Computed values

Q: What does DFT-PBE give for Nb5C6 in P63/mcm (on the lattice of Nb5N6)?
A: The DOS near E<sub>F</sub> (about ±0.4 eV) is 0.389 states/eV per atom.

Task: estimate the HSE06@PBE result for Li2ZrWO6 in R3 (-1.5% biaxial strain in the (0001) plane, other dimensions held).
Answer: calculated smallest valence-to-conduction band gap at the same k-point 5.174 eV

Q: What does MACE-MPA-0 (machine-learned potential) give for Ba<sub>3</sub>HfTi<sub>2</sub>O<sub>9</sub> in P4mm, tetragonal ([001] axis strained uniaxially by -3%)?
A: The strain energy is 6.858 meV/atom and the uniaxial stress (tension positive) is -6.561 GPa.

Task: estimate the DFT-PBEsol result for SnSi<sub>3</sub> in R-3m, rhombohedral.
Answer: compression modulus 75 GPa